{"formula": "Be₄Si₃CN₈", "sg": "C2, #5", "case": "uniaxially strained by -3.6% along [001]", "xc": "r²SCAN", "longest distance from Be to its first shell of neighbours [Å]": 1.895, "mean transverse strain [%]": 0.734}